Computed values

r²SCAN predicts that an O atom (bonded to 1 Ga and 3 Zn; 3.27 Å from the defect) at an O vacancy holding two H (charge +2; as one H on metal and a hydroxyl; the missing O was bonded to 4 Zn; nearest metals Zn at 1.8 Å, Zn at 2.1 Å, Zn at 2.7 Å, Zn at 2.9 Å and Ga at 3.5 Å) in amorphous In-Ga-Zn-O (In:Ga:Zn = 1:3:6) (remark: not checked against measurements; a learned potential made the glass; without the cell's charged background, about 0.2 eV higher per unit of positive charge; with the core hole its sign may differ) has an initial-state O 1s binding-energy shift (relative to its element's mean in the defect-free film) of -0.20 eV and an initial-state O 1s binding-energy shift (relative to the same atom without the defect) of 0.30 eV.
r²SCAN predicts that an O atom (bonded to 2 In and 2 Ga; 3.32 Å from the defect) at interstitial H (charge +1; as a hydroxyl; nearest metals Zn at 2.5 Å, Ga at 2.6 Å, In at 2.6 Å, Ga at 2.8 Å and Ga at 2.8 Å) in amorphous In-Ga-Zn oxide (In:Ga:Zn = 1:4:1) (remark: not checked against measurements; a learned potential made the glass; includes a lasting rearrangement of the glass; without the cell's charged background, about 0.2 eV higher per unit of positive charge; with the core hole its sign may differ) has an initial-state O 1s binding-energy shift (relative to its element's mean in the defect-free film) of 0.22 eV and an initial-state O 1s binding-energy shift (relative to the same atom without the defect) of 0.14 eV.
r²SCAN predicts that an O atom (bonded to 2 Ga and 1 Zn; 2.59 Å from the defect) at interstitial H (charge -1; as a hydroxyl; nearest metals Zn at 2.5 Å, Ga at 2.5 Å, Zn at 2.6 Å, Ga at 2.7 Å and Zn at 2.8 Å) in amorphous In-Ga-Zn-O (In:Ga:Zn = 1:1:2) (remark: not checked against measurements; a learned potential made the glass; metals trap two of the electrons, and in HSE06 such forms are almost never as stable as charge +1; includes a lasting rearrangement of the glass; without the cell's charged background, about 0.2 eV higher per unit of positive charge; with the core hole its sign may differ) has an initial-state O 1s binding-energy shift (relative to its element's mean in the defect-free film) of -0.14 eV and an initial-state O 1s binding-energy shift (relative to the same atom without the defect) of 0.05 eV.
r²SCAN predicts that an O atom (bonded to 2 In, 1 Ga and 1 Zn; 3.78 Å from the defect) at an O vacancy with one H 2.8 Å away (charge -1; as H on metal; the missing O was bonded to 3 In; the metals nearest to the vacant site are In at 1.6 Å, In at 1.8 Å, In at 2.3 Å, In at 3.2 Å and Ga at 3.6 Å) in amorphous In-Ga-Zn-O (In:Ga:Zn = 3:1:1) (remark: not checked against measurements; a learned potential made the glass; it may ionize in a larger cell; metals trap two of the electrons, and in HSE06 such forms are almost never as stable as charge +1; without the cell's charged background, about 0.2 eV higher per unit of positive charge; with the core hole its sign may differ) has an initial-state O 1s binding-energy shift (relative to its element's mean in the defect-free film) of 0.62 eV and an initial-state O 1s binding-energy shift (relative to the same atom without the defect) of -0.02 eV.
r²SCAN predicts that an O atom (bonded to 1 In and 2 Zn; to 1 In and 3 Zn without the defect; 3.52 Å from the defect) at an O vacancy (charge +2; the missing O was bonded to 1 In and 3 Zn; nearest metals Zn at 2.2 Å, In at 2.3 Å, Zn at 2.3 Å, Zn at 2.5 Å and Zn at 3.3 Å) in a-InZnO (In:Zn = 1:5) (remark: not checked against measurements; a learned potential made the glass; without the cell's charged background, about 0.2 eV higher per unit of positive charge; with the core hole its sign may differ) has an initial-state O 1s binding-energy shift (relative to its element's mean in the defect-free film) of -0.75 eV and an initial-state O 1s binding-energy shift (relative to the same atom without the defect) of -0.41 eV.
r²SCAN predicts that an O atom (bonded to 1 In and 2 Ga; 3.19 Å from the defect) at an O vacancy holding one H (charge -1; as H on metal; the missing O was bonded to 3 Ga; nearest metals Ga at 1.6 Å, Ga at 1.8 Å, Ga at 2.5 Å, Ga at 3.4 Å and Ga at 3.6 Å) in a-InGaO (In:Ga = 1:5) (remark: not checked against measurements; a learned potential made the glass; metals trap two of the electrons, and in HSE06 such forms are almost never as stable as charge +1; without the cell's charged background, about 0.2 eV higher per unit of positive charge; with the core hole its sign may differ) has an initial-state O 1s binding-energy shift (relative to its element's mean in the defect-free film) of -0.26 eV and an initial-state O 1s binding-energy shift (relative to the same atom without the defect) of -0.53 eV.
r²SCAN predicts that an O atom (bonded to 3 Ga; to 2 Ga and 1 Zn without the defect; 2.01 Å from the defect) at an O vacancy (charge +2; the missing O was bonded to 2 Ga and 1 Zn; nearest metals Ga at 1.9 Å, Zn at 2.1 Å, Ga at 2.6 Å, Ga at 3.2 Å and Zn at 3.3 Å) in amorphous In-Ga-Zn-O (In:Ga:Zn = 1:3:2) (remark: not checked against measurements; a learned potential made the glass; without the cell's charged background, about 0.2 eV higher per unit of positive charge; with the core hole its sign may differ) has an initial-state O 1s binding-energy shift (relative to its element's mean in the defect-free film) of 0.75 eV and an initial-state O 1s binding-energy shift (relative to the same atom without the defect) of 0.79 eV.
r²SCAN predicts that an O atom (of a hydroxyl; neighbours Zn at 1.96 Å (which has 4 O), Zn at 2.02 Å (4 O), Zn at 2.27 Å (4 O); H at 0.990 Å; 0.99 Å from the defect) at interstitial H (charge +1; as a hydroxyl; nearest metals Zn at 2.3 Å, Zn at 2.5 Å, Ga at 2.6 Å, Zn at 2.8 Å and Ga at 2.9 Å) in a-GaZnO (Ga:Zn = 1:2) (remark: not checked against measurements; a learned potential made the glass; includes a lasting rearrangement of the glass; without the cell's charged background, about 0.2 eV higher per unit of positive charge; with the core hole its sign may differ) has an initial-state O 1s binding-energy shift (relative to its element's mean in the defect-free film) of 0.47 eV and an initial-state O 1s binding-energy shift (relative to the same atom without the defect) of 0.80 eV.
r²SCAN gives an O atom (bonded to 4 In; 3.07 Å from the defect) at an O vacancy (charge 0; the missing O was bonded to 4 In; nearest metals In at 1.9 Å, In at 2.3 Å, In at 2.5 Å, In at 2.7 Å and Zn at 3.1 Å) in a-InZnO (In:Zn = 5:1) (remark: not checked against measurements; a learned potential made the glass; it may ionize in a larger cell; with the core hole its sign may differ) an initial-state O 1s binding-energy shift (relative to its element's mean in the defect-free film) of 0.23 eV and an initial-state O 1s binding-energy shift (relative to the same atom without the defect) of 0.12 eV.
r²SCAN gives an O atom (bonded to 4 In; 2.70 Å from the defect) at an O vacancy with one H 2.6 Å away (charge -1; as H on metal; the missing O was bonded to 4 In; the metals nearest to the vacant site are In at 1.8 Å, In at 2.1 Å, In at 2.3 Å, In at 3.0 Å and In at 3.9 Å) in amorphous In2O3 (remark: not checked against measurements; a learned potential made the glass; it may ionize in a larger cell; metals trap two of the electrons, and in HSE06 such forms are almost never as stable as charge +1; without the cell's charged background, about 0.2 eV higher per unit of positive charge; with the core hole its sign may differ) an initial-state O 1s binding-energy shift (relative to its element's mean in the defect-free film) of 0.39 eV and an initial-state O 1s binding-energy shift (relative to the same atom without the defect) of -0.11 eV.
r²SCAN gives an O atom (bonded to 1 Ga and 2 Zn; 2.78 Å from the defect) at an O vacancy (charge +2; the missing O was bonded to 1 Ga and 2 Zn; nearest metals Zn at 2.2 Å, Ga at 2.7 Å, Zn at 2.8 Å, Zn at 3.0 Å and Ga at 3.5 Å) in amorphous InGaZnO$_4$ quenched at 3 K/ps (remark: not checked against measurements; a learned potential made the glass; includes a lasting rearrangement of the glass; without the cell's charged background, about 0.2 eV higher per unit of positive charge; with the core hole its sign may differ) an initial-state O 1s binding-energy shift (relative to its element's mean in the defect-free film) of -0.13 eV and an initial-state O 1s binding-energy shift (relative to the same atom without the defect) of 0.34 eV.
r²SCAN gives an O atom (bonded to 4 In; 3.80 Å from the defect) at an O vacancy (charge +2; the missing O was bonded to 2 In and 1 Ga; nearest metals In at 2.0 Å, In at 2.1 Å, Ga at 2.4 Å, In at 2.9 Å and Ga at 3.4 Å) in amorphous In-Ga oxide (In:Ga = 2:1) (remark: not checked against measurements; a learned potential made the glass; includes a lasting rearrangement of the glass; without the cell's charged background, about 0.2 eV higher per unit of positive charge; with the core hole its sign may differ) an initial-state O 1s binding-energy shift (relative to its element's mean in the defect-free film) of -0.12 eV and an initial-state O 1s binding-energy shift (relative to the same atom without the defect) of -0.08 eV.
r²SCAN predicts that an O atom (bonded to 2 In and 2 Zn; to 1 In and 3 Zn without the defect; 3.03 Å from the defect) at an O vacancy with one H 3.9 Å away (charge -1; as H on metal; the missing O was bonded to 1 In and 3 Zn; the metals nearest to the vacant site are In at 1.7 Å, Zn at 1.8 Å, In at 2.4 Å, In at 2.5 Å and Zn at 3.2 Å) in a-InZnO (In:Zn = 1:2) (remark: not checked against measurements; a learned potential made the glass; it may ionize in a larger cell; metals trap two of the electrons, and in HSE06 such forms are almost never as stable as charge +1; includes a lasting rearrangement of the glass; without the cell's charged background, about 0.2 eV higher per unit of positive charge; with the core hole its sign may differ) has an initial-state O 1s binding-energy shift (relative to its element's mean in the defect-free film) of 0.01 eV and an initial-state O 1s binding-energy shift (relative to the same atom without the defect) of 0.05 eV.
r²SCAN predicts that an O atom (bonded to 1 In and 3 Zn; 3.40 Å from the defect) at interstitial H (charge -1; as H on metal; nearest metals In at 1.8 Å, Zn at 2.5 Å, Zn at 2.6 Å, Zn at 2.7 Å and Zn at 3.2 Å) in a-InZnO (In:Zn = 1:3) (remark: not checked against measurements; a learned potential made the glass; usually not the lowest form at this charge; without the cell's charged background, about 0.2 eV higher per unit of positive charge; with the core hole its sign may differ) has an initial-state O 1s binding-energy shift (relative to its element's mean in the defect-free film) of -0.32 eV and an initial-state O 1s binding-energy shift (relative to the same atom without the defect) of 0.07 eV.
r²SCAN predicts that an O atom (bonded to 3 Ga; 3.83 Å from the defect) at an O vacancy (charge 0; the missing O was bonded to 3 Ga; nearest metals Ga at 1.4 Å, Ga at 1.7 Å, Ga at 2.5 Å, Ga at 3.3 Å and Ga at 3.4 Å) in Ga$_2$O$_3$ with an amorphous structure (remark: not checked against measurements; a learned potential made the glass; with the core hole its sign may differ) has an initial-state O 1s binding-energy shift (relative to its element's mean in the defect-free film) of -0.25 eV and an initial-state O 1s binding-energy shift (relative to the same atom without the defect) of -0.04 eV.
r²SCAN gives an O atom (bonded to 2 In, 1 Ga and 1 Zn; 2.87 Å from the defect) at an O vacancy holding one H (charge +1; as H on metal; the missing O was bonded to 2 In, 1 Ga and 1 Zn; nearest metals In at 2.0 Å, In at 2.1 Å, Ga at 2.7 Å, Zn at 2.9 Å and Zn at 3.0 Å) in amorphous In-Ga-Zn-O (In:Ga:Zn = 3:2:1) (remark: not checked against measurements; a learned potential made the glass; without the cell's charged background, about 0.2 eV higher per unit of positive charge; with the core hole its sign may differ) an initial-state O 1s binding-energy shift (relative to its element's mean in the defect-free film) of 0.22 eV and an initial-state O 1s binding-energy shift (relative to the same atom without the defect) of 0.20 eV.
r²SCAN gives an O atom (bonded to 3 In; 3.67 Å from the defect) at an O vacancy holding one H (charge -1; as H on metal; the missing O was bonded to 3 In and 1 Zn; nearest metals In at 2.0 Å, In at 2.0 Å, Zn at 2.3 Å, In at 2.7 Å and Zn at 3.2 Å) in amorphous In-Ga-Zn-O (In:Ga:Zn = 4:2:3) (remark: not checked against measurements; a learned potential made the glass; it may ionize in a larger cell; metals trap two of the electrons, and in HSE06 such forms are almost never as stable as charge +1; without the cell's charged background, about 0.2 eV higher per unit of positive charge; with the core hole its sign may differ) an initial-state O 1s binding-energy shift (relative to its element's mean in the defect-free film) of -0.37 eV and an initial-state O 1s binding-energy shift (relative to the same atom without the defect) of -0.20 eV.
r²SCAN gives an O atom (bonded to 3 In; 3.08 Å from the defect) at an O vacancy holding one H (charge -1; as H on metal; the missing O was bonded to 4 In; nearest metals In at 1.7 Å, In at 1.9 Å, In at 2.6 Å, In at 2.6 Å and In at 4.0 Å) in amorphous In-Ga-Zn-O (In:Ga:Zn = 10:1:1) (remark: not checked against measurements; a learned potential made the glass; it may ionize in a larger cell; metals trap two of the electrons, and in HSE06 such forms are almost never as stable as charge +1; without the cell's charged background, about 0.2 eV higher per unit of positive charge; with the core hole its sign may differ) an initial-state O 1s binding-energy shift (relative to its element's mean in the defect-free film) of -0.30 eV and an initial-state O 1s binding-energy shift (relative to the same atom without the defect) of -0.03 eV.
r²SCAN predicts that an O atom (bonded to 3 In and 1 Ga; to 2 In and 1 Ga without the defect; 2.28 Å from the defect) at interstitial H (charge -1; as H on metal; nearest metals Ga at 1.7 Å, In at 1.9 Å, In at 2.3 Å, Zn at 3.2 Å and Ga at 3.5 Å) in amorphous In-Ga-Zn-O (In:Ga:Zn = 3:1:2) (remark: not checked against measurements; a learned potential made the glass; usually not the lowest form at this charge; without the cell's charged background, about 0.2 eV higher per unit of positive charge; with the core hole its sign may differ) has an initial-state O 1s binding-energy shift (relative to its element's mean in the defect-free film) of -0.17 eV and an initial-state O 1s binding-energy shift (relative to the same atom without the defect) of -0.27 eV.
r²SCAN gives an O atom (bonded to 2 Ga and 1 Zn; 3.21 Å from the defect) at an O vacancy holding two H (charge +2; as one H on metal and a hydroxyl; the missing O was bonded to 1 Ga and 2 Zn; nearest metals Ga at 1.7 Å, Zn at 2.1 Å, Zn at 2.1 Å, Zn at 2.9 Å and Zn at 3.8 Å) in a-GaZnO (Ga:Zn = 1:1) (remark: not checked against measurements; a learned potential made the glass; without the cell's charged background, about 0.2 eV higher per unit of positive charge; with the core hole its sign may differ) an initial-state O 1s binding-energy shift (relative to its element's mean in the defect-free film) of -0.14 eV and an initial-state O 1s binding-energy shift (relative to the same atom without the defect) of 0.43 eV.
r²SCAN gives an O atom (bonded to 2 Ga and 1 Zn; 3.77 Å from the defect) at interstitial H (charge -1; as a hydroxyl; nearest metals Zn at 2.3 Å, Ga at 2.4 Å, Ga at 2.5 Å, Zn at 2.6 Å and Ga at 3.3 Å) in a-GaZnO (Ga:Zn = 2:1) (remark: not checked against measurements; a learned potential made the glass; it may ionize in a larger cell; metals trap two of the electrons; without the cell's charged background, about 0.2 eV higher per unit of positive charge; with the core hole its sign may differ) an initial-state O 1s binding-energy shift (relative to its element's mean in the defect-free film) of 0.12 eV and an initial-state O 1s binding-energy shift (relative to the same atom without the defect) of 0.15 eV.
r²SCAN gives an O atom (bonded to 3 In; to 4 In without the defect; 2.75 Å from the defect) at an O vacancy (charge +2; the missing O was bonded to 4 In; nearest metals In at 2.2 Å, In at 2.4 Å, In at 2.7 Å, In at 2.7 Å and In at 3.3 Å) in a-InGaO (In:Ga = 3:1) (remark: not checked against measurements; a learned potential made the glass; includes a lasting rearrangement of the glass; without the cell's charged background, about 0.2 eV higher per unit of positive charge; with the core hole its sign may differ) an initial-state O 1s binding-energy shift (relative to its element's mean in the defect-free film) of -0.70 eV and an initial-state O 1s binding-energy shift (relative to the same atom without the defect) of -0.25 eV.
r²SCAN gives an O atom (neighbours In at 2.06 Å (which has 6 O), In at 2.09 Å (6 O), In at 2.12 Å (6 O); 3.69 Å from the defect) at an O vacancy holding one H (charge -1; as H on metal; the missing O was bonded to 2 In and 2 Zn; nearest metals Zn at 2.1 Å, Zn at 2.2 Å, In at 2.5 Å, In at 2.5 Å and In at 3.2 Å) in amorphous In-Zn oxide (In:Zn = 2:1) (remark: not checked against measurements; a learned potential made the glass; the structure isn't a minimum in HSE06; it may ionize in a larger cell; metals trap two of the electrons, and in HSE06 such forms are almost never as stable as charge +1; includes a lasting rearrangement of the glass; without the cell's charged background, about 0.2 eV higher per unit of positive charge; with the core hole its sign may differ) an initial-state O 1s binding-energy shift (relative to its element's mean in the defect-free film) of -0.41 eV and an initial-state O 1s binding-energy shift (relative to the same atom without the defect) of -0.77 eV.
r²SCAN predicts that an O atom (bonded to 1 In and 2 Ga; 3.98 Å from the defect) at interstitial H (charge +1; as a hydroxyl; nearest metals Ga at 2.5 Å, In at 2.6 Å, In at 2.9 Å, Ga at 3.1 Å and Ga at 3.2 Å) in a-InGaO (In:Ga = 1:1) (remark: not checked against measurements; a learned potential made the glass; without the cell's charged background, about 0.2 eV higher per unit of positive charge; with the core hole its sign may differ) has an initial-state O 1s binding-energy shift (relative to its element's mean in the defect-free film) of 0.16 eV and an initial-state O 1s binding-energy shift (relative to the same atom without the defect) of 0.04 eV.
r²SCAN predicts that an O atom (bonded to 1 In and 2 Ga; 2.87 Å from the defect) at an O vacancy with one H 2.1 Å away (charge -1; as H on metal; the missing O was bonded to 2 Ga and 1 Zn; the metals nearest to the vacant site are Ga at 1.6 Å, Zn at 1.9 Å, Ga at 1.9 Å, Ga at 2.7 Å and Zn at 3.4 Å) in amorphous In-Ga-Zn oxide (In:Ga:Zn = 2:1:1) (remark: not checked against measurements; a learned potential made the glass; it may ionize in a larger cell; metals trap two of the electrons, and in HSE06 such forms are almost never as stable as charge +1; without the cell's charged background, about 0.2 eV higher per unit of positive charge; with the core hole its sign may differ) has an initial-state O 1s binding-energy shift (relative to its element's mean in the defect-free film) of 0.16 eV and an initial-state O 1s binding-energy shift (relative to the same atom without the defect) of 0.32 eV.
r²SCAN gives an O atom (bonded to 2 In and 2 Zn; to 2 In and 1 Zn without the defect; 3.65 Å from the defect) at an O vacancy with one H 3.7 Å away (charge -1; as H on metal; the missing O was bonded to 4 In; the metals nearest to the vacant site are Ga at 1.7 Å, In at 1.7 Å, In at 1.8 Å, In at 3.2 Å and Zn at 3.6 Å) in amorphous In-Ga-Zn-O (In:Ga:Zn = 4:1:1) (remark: not checked against measurements; a learned potential made the glass; it may ionize in a larger cell; metals trap two of the electrons, and in HSE06 such forms are almost never as stable as charge +1; without the cell's charged background, about 0.2 eV higher per unit of positive charge; with the core hole its sign may differ) an initial-state O 1s binding-energy shift (relative to its element's mean in the defect-free film) of -0.01 eV and an initial-state O 1s binding-energy shift (relative to the same atom without the defect) of 0.31 eV.
r²SCAN gives an O atom (bonded to 2 Ga and 1 Zn; 3.46 Å from the defect) at interstitial H (charge -1; as a hydroxyl; nearest metals Zn at 2.3 Å, Zn at 2.4 Å, Ga at 2.5 Å, Ga at 2.6 Å and Zn at 2.7 Å) in amorphous In-Ga-Zn oxide (In:Ga:Zn = 2:3:1) (remark: not checked against measurements; a learned potential made the glass; metals trap two of the electrons, and in HSE06 such forms are almost never as stable as charge +1; without the cell's charged background, about 0.2 eV higher per unit of positive charge; with the core hole its sign may differ) an initial-state O 1s binding-energy shift (relative to its element's mean in the defect-free film) of 0.17 eV and an initial-state O 1s binding-energy shift (relative to the same atom without the defect) of -0.11 eV.
r²SCAN predicts that an O atom (bonded to 2 Ga and 1 Zn; 2.77 Å from the defect) (the higher in shift of 2 such) at an O vacancy holding two H (charge 0; as two H on metals; the missing O was bonded to 1 Ga and 3 Zn; nearest metals Zn at 1.6 Å, Ga at 2.0 Å, Zn at 2.2 Å, Zn at 2.3 Å and Ga at 3.3 Å) in amorphous Ga-Zn oxide (Ga:Zn = 1:5) (remark: not checked against measurements; a learned potential made the glass; with the core hole its sign may differ) has an initial-state O 1s binding-energy shift (relative to its element's mean in the defect-free film) of 0.05 eV and an initial-state O 1s binding-energy shift (relative to the same atom without the defect) of -0.09 eV.